- Ge5SnS5Se (P3m1, #156), external pressure of 6 GPa: PBEsol lattice constant a 3.732 Å, lattice constant c 18.51 Å, density 5.363 g/cm³, mean distance to the nearest neighbour 2.622 Å, shortest distance from S to its first shell of neighbours 2.589 Å, change in volume -8.269 %
- Cd4ZnSTeSe3 (C2, #5), uniaxial strain ε = +2.4% along [010]: PET-OMAD-S (machine-learned potential) volume 27 Å³/atom